Simulation summary

With transition-state theory on optB88-vdW//r2SCAN+rVV10, we obtain for the reaction O-H* + HfCp(OMe)3 → O-Hf(C5H5)(OMe)2* + MeOH (with further changes of bonds; HfCp(OMe)3 = (cyclopentadienyl)trimethoxohafnium) on H/O/TiN(111) with a full O layer on the next-layer N sites and an H:O ratio of 1:3, H sitting on O (0.93 nm² slab cell, gas phase at 10 Pa) (remark: r2SCAN+rVV10 missed its lab check on sticking probabilities; an upper limit; crowded by its periodic images; no saddle was found; other bonds change too) a log10 of net reaction events per site per second at 150 °C, disregarding competing reactions of 4.1, a log10 of net reaction events per site per second at 250 °C, disregarding competing reactions of 4.1, a log10 of net reaction events per site per second at 350 °C, disregarding competing reactions of 4.1 and a log10 of net reaction events per site per second at 450 °C, disregarding competing reactions of 4.0. With transition-state theory on optB88-vdW//r2SCAN+rVV10, we obtain for the reaction Ru(tmm)(CO)3 → C7H5O3Ru* + H* (by C-H scission; Ru(tmm)(CO)3 = tricarbonyl(trimethylenemethane)ruthenium) at a full inhibitor layer of bis(dimethylamino)dimethylsilane (bound by SiMe2(NMe2)2 → SiC6H17N2* + ½ H2; 2.0 per nm²) on bare Mo(110) slab (1.54 nm² slab cell, gas phase at 10 Pa) (remark: not checked against measurements; an unconfirmed saddle; assumes that the H is carried off; the inhibitors move aside, over an unknown barrier; with estimated vibrations) a log10 of net reaction events per site per second at 150 °C, disregarding competing reactions of 3.8, a log10 of net reaction events per site per second at 250 °C, disregarding competing reactions of 2.6 and a log10 of net reaction events per site per second at 350 °C, disregarding competing reactions of 1.8. With transition-state theory on rev-vdW-DF2//r2SCAN+rVV10, we obtain for the reaction O-H* + Hf(NEtMe)4 → O-Hf(NEtMe)3* + HNEtMe (Hf(NEtMe)4 = tetrakis(ethylmethylamido)hafnium) at a full inhibitor layer of butanethiol (bound by BuSH + OH* → C4H9S* + H2O; 3.3 per nm²) on amorphous HfO<sub>2</sub> with 6.7 OH/nm² (1.19 nm² slab cell, gas phase at 10 Pa) (remark: not checked against measurements; a surface atom is drawn up, over an unknown barrier; from a constrained structure, not a true saddle; one patch of a glass that a learned potential made; the separated products may be too high; with estimated vibrations) a log10 of net reaction events per site per second at 150 °C, disregarding competing reactions of -17.0, a log10 of net reaction events per site per second at 250 °C, disregarding competing reactions of -15.2 and a log10 of net reaction events per site per second at 350 °C, disregarding competing reactions of -13.9. Calculations on the reaction O-H* + Mo(NtBu)2(NMe2)2 → O-Mo(NtBu)2(NMe2)* + HNMe2 (Mo(NtBu)2(NMe2)2 = bis(tert-butylimido)bis(dimethylamido)molybdenum) at a full inhibitor layer of ethanol (bound by EtOH + OH* → C2H5O* + H2O; 5.4 per nm²), less one molecule per cell, on amorphous Al2O3 with 7.2 OH per nm² (1.11 nm² cell, gas at 10 Pa) with transition-state theory on HSE06-D3(BJ)//r2SCAN+rVV10 (remark: not checked against measurements; crowded by its periodic images; from a constrained structure, not a true saddle; one patch of a glass that a learned potential made; the slab has a lower form; the top may be a constrained point on the way into the layer; with estimated vibrations) yield a log10 of net reaction events per site per second at 150 °C, disregarding competing reactions of -24.3, a log10 of net reaction events per site per second at 250 °C, disregarding competing reactions of -21.2 and a log10 of net reaction events per site per second at 350 °C, disregarding competing reactions of -19.0. Calculations on the reaction Mo(NtBu)2(NMe2)2 → Mo(NtBu)(NMe2)2* + NtBu* (Mo(NtBu)2(NMe2)2 = bis(tert-butylimido)bis(dimethylamido)molybdenum) at a full inhibitor layer of aniline (bound by aniline → C6H6N* + ½ H2; 2.0 per nm²) on bare W(110) (1.48 nm² cell, gas at 10 Pa) with transition-state theory on optB88-vdW//r2SCAN+rVV10 (remark: not checked against measurements; an unconfirmed saddle; with estimated vibrations) yield a log10 of net reaction events per site per second at 150 °C, disregarding competing reactions of -21.3, a log10 of net reaction events per site per second at 250 °C, disregarding competing reactions of -18.5 and a log10 of net reaction events per site per second at 350 °C, disregarding competing reactions of -16.6. With transition-state theory on ωB97M-V//r2SCAN+rVV10, we obtain for the reaction O-H* + HfCl4 → O-HfCl3* + HCl at a full inhibitor layer of butylphosphonic acid (bound by BuPO3H2 + OH* → PC4H10O3* + H2O; 0.7 per nm²) on methylated amorphous SiO2 (a model of SiOCH), with 2.8 Si-CH3 and 1.4 OH per nm² (1.45 nm² cell, gas at 10 Pa) (remark: not checked against measurements; one patch of a glass that a learned potential made; the slab may have a lower form; with estimated vibrations) a log10 of net reaction events per site per second at 150 °C, disregarding competing reactions of -11.1, a log10 of net reaction events per site per second at 250 °C, disregarding competing reactions of -6.5 and a log10 of net reaction events per site per second at 350 °C, disregarding competing reactions of -3.4. With transition-state theory on ωB97M-V//r2SCAN+rVV10, we obtain for the reaction C3H9OSi* + H2 → C3H10OSi + H* at a full inhibitor layer of (dimethylamino)trimethylsilane (bound by SiMe3(NMe2) + H* → SiC3H9* + C2H7N; 3.4 per nm²) on amorphous TiO<sub>2</sub> with 4.1 OH/nm² (1.46 nm² slab cell, gas phase at 10 Pa) (remark: r2SCAN+rVV10 missed its lab check on layers' densities and losses; one patch of a glass that a learned potential made) a log10 of net reaction events per site per second at 150 °C, disregarding competing reactions of -18.1, a log10 of net reaction events per site per second at 250 °C, disregarding competing reactions of -14.2, a log10 of net reaction events per site per second at 350 °C, disregarding competing reactions of -11.5 and a log10 of net reaction events per site per second at 450 °C, disregarding competing reactions of -9.5. Calculations on the reaction [C4H10N]H* + RuO4 → [C4H10N]ORuO2(OH)* at a full inhibitor layer of butylamine (bound by BuNH2 → C4H11N*; 1.7 per nm²) on a-Si<sub>3</sub>N<sub>4</sub> with an areal density of 4.3 per nm² for NH<sub>2</sub> and 4.3 per nm² for NH (1.16 nm² slab cell, gas phase at 10 Pa) with transition-state theory on r2SCAN+rVV10 (remark: not checked against measurements; its edge-sharing tetrahedra may be unusually reactive; one patch of a glass that a learned potential made; the adsorbed precursor is ionized, so this holds only at about one per cell; the slab has a lower form; with estimated vibrations) yield a log10 of net reaction events per site per second at 150 °C, disregarding competing reactions of 1.5, a log10 of net reaction events per site per second at 250 °C, disregarding competing reactions of 3.0 and a log10 of net reaction events per site per second at 350 °C, disregarding competing reactions of 2.8. Calculations on the reaction HfCp(NMe2)3 → C11H22HfN3* + H* (by C-H scission; HfCp(NMe2)3 = (cyclopentadienyl)tris(dimethylamido)hafnium) at a full inhibitor layer of HCOOH (bound by HCOOH → CHO2* + ½ H2; 7.6 per nm²) on bare Ru(0001) (1.57 nm² cell, gas at 10 Pa) with transition-state theory on r2SCAN+rVV10 (remark: not checked against measurements; a product has no bond to the surface, and might desorb; an unconfirmed saddle; assumes that the H is carried off; the inhibitors move aside, over an unknown barrier; with estimated vibrations) yield a log10 of net reaction events per site per second at 150 °C, disregarding competing reactions of -6.0, a log10 of net reaction events per site per second at 250 °C, disregarding competing reactions of -6.3 and a log10 of net reaction events per site per second at 350 °C, disregarding competing reactions of -6.4. With transition-state theory on HSE06-D3(BJ)//r2SCAN+rVV10, we obtain for the reaction [C4H9O3P]H* + MoO2Cl2 → [C4H9O3P]MoO2Cl* + HCl at a full inhibitor layer of butylphosphonic acid (bound by BuPO3H2 + OH* → PC4H10O3* + H2O; 4.7 per nm²) on amorphous Ta2O5 with 4.7 OH per nm² (1.27 nm² cell, gas at 10 Pa) (remark: not checked against measurements; one patch of a glass that a learned potential made; the slab has a lower form; with estimated vibrations) a log10 of net reaction events per site per second at 250 °C, disregarding competing reactions of -6.4, a log10 of net reaction events per site per second at 400 °C, disregarding competing reactions of -5.0 and a log10 of net reaction events per site per second at 550 °C, disregarding competing reactions of -4.1. Calculations on the reaction Zr(NMe2)4 → Zr(NMe2)3* + NMe2* (Zr(NMe2)4 = tetrakis(dimethylamido)zirconium) at a full inhibitor layer of acetic acid (bound by AcOH → C2H3O2* + ½ H2; 6.7 per nm²) on bare Cu(111) slab (1.48 nm² slab cell, gas phase at 10 Pa) with transition-state theory on rev-vdW-DF2//r2SCAN+rVV10 (remark: not checked against measurements; a surface atom is drawn up, over an unknown barrier; an unconfirmed saddle; the inhibitors move aside, over an unknown barrier; the product can fall back, so it assumes a further step that takes 1 s; with estimated vibrations) yield a log10 of net reaction events per site per second at 150 °C, disregarding competing reactions of -22.6, a log10 of net reaction events per site per second at 250 °C, disregarding competing reactions of -21.7 and a log10 of net reaction events per site per second at 350 °C, disregarding competing reactions of -21.0. Calculations on the reaction BuPO3H2 → O2P(OH)Bu* + H* (by O-H scission; BuPO3H2 = butylphosphonic acid) on bare C54-TiSi<sub>2</sub>(001) slab (1.57 nm² slab cell, gas phase at 10 Pa) with transition-state theory on optB88-vdW//r2SCAN+rVV10 (remark: r2SCAN+rVV10 missed its lab check on sticking probabilities; assumes that the H is carried off; other bonds change too; the slab has a lower form) yield a log10 of net reaction events per site per second at 150 °C, disregarding competing reactions of 4.3, a log10 of net reaction events per site per second at 250 °C, disregarding competing reactions of 4.3, a log10 of net reaction events per site per second at 350 °C, disregarding competing reactions of 4.3 and a log10 of net reaction events per site per second at 450 °C, disregarding competing reactions of 4.2. Calculations on the reaction Ru(EtCp)2 → Ru(EtCp)* + EtCp* (Ru(EtCp)2 = bis(ethylcyclopentadienyl)ruthenium) at a full inhibitor layer of aniline (bound by aniline → C6H6N* + ½ H2; 2.0 per nm²) on bare Co(0001) slab (1.47 nm² slab cell, gas phase at 10 Pa) with transition-state theory on r2SCAN+rVV10 (remark: not checked against measurements; from a constrained structure, not a true saddle; the inhibitors move aside, over an unknown barrier; the product can fall back, so it assumes a further step that takes 1 s; with estimated vibrations) yield a log10 of net reaction events per site per second at 150 °C, disregarding competing reactions of -13.1, a log10 of net reaction events per site per second at 250 °C, disregarding competing reactions of -11.9 and a log10 of net reaction events per site per second at 350 °C, disregarding competing reactions of -12.0. Calculations on the reaction aniline → C6H6N* + H* (by C-H scission) on bare Ir(111) (1.02 nm² cell, gas at 10 Pa) with transition-state theory on r2SCAN+rVV10 (remark: this method missed its lab check on sticking probabilities; assumes that the H is carried off; with estimated vibrations) yield a log10 of net reaction events per site per second at 150 °C, disregarding competing reactions of 0.0, a log10 of net reaction events per site per second at 250 °C, disregarding competing reactions of 2.8, a log10 of net reaction events per site per second at 350 °C, disregarding competing reactions of 4.2 and a log10 of net reaction events per site per second at 450 °C, disregarding competing reactions of 4.3. With transition-state theory on HSE06-D3(BJ)//r2SCAN+rVV10, we obtain for the reaction O-H* + Ru(EtCp)2 → O-Ru(EtCp)* + EtCpH (Ru(EtCp)2 = bis(ethylcyclopentadienyl)ruthenium) at a full inhibitor layer of (dimethylamino)trimethylsilane (bound by SiMe3(NMe2) + H* → SiC3H9* + C2H7N; 3.0 per nm²) on hydroxylated m-ZrO<sub>2</sub>(-111) with 4.5 bridging OH/nm² (1.33 nm² slab cell, gas phase at 10 Pa) (remark: not checked against measurements; from a constrained structure, not a true saddle; the final products' energy is unknown; with estimated vibrations) a log10 of net reaction events per site per second at 150 °C, disregarding competing reactions of -68.5, a log10 of net reaction events per site per second at 250 °C, disregarding competing reactions of -55.7 and a log10 of net reaction events per site per second at 350 °C, disregarding competing reactions of -47.1. With transition-state theory on optB88-vdW//r2SCAN+rVV10, we obtain for the reaction Hf(NEtMe)4 → Hf(NEtMe)3* + NEtMe* (Hf(NEtMe)4 = tetrakis(ethylmethylamido)hafnium) on amorphous WO<sub>3</sub> slab with a surface OH density of 4.1 per nm², modeling the native oxide on tungsten (1.46 nm² slab cell, gas phase at 10 Pa) (remark: r2SCAN+rVV10 missed its lab check on sticking probabilities; crowded by its periodic images; from a constrained structure, not a true saddle; one patch of a glass that a learned potential made; the product can fall back, so it assumes a further step that takes 1 s; with estimated vibrations) a log10 of net reaction events per site per second at 150 °C, disregarding competing reactions of 4.1, a log10 of net reaction events per site per second at 250 °C, disregarding competing reactions of 3.9, a log10 of net reaction events per site per second at 350 °C, disregarding competing reactions of 1.1 and a log10 of net reaction events per site per second at 450 °C, disregarding competing reactions of -1.5.